DFT results

[detailed balance with unit sticking on RPBE//rev-vdW-DF2] C2H2 on Mo(111) (remark: the same calculation in rev-vdW-DF2 missed its lab check on binding energies): lg(k_des/s⁻¹) at T = 200 °C = -10.7, lg(k_des/s⁻¹) at T = 300 °C = -5.9, lg(k_des/s⁻¹) at T = 400 °C = -2.5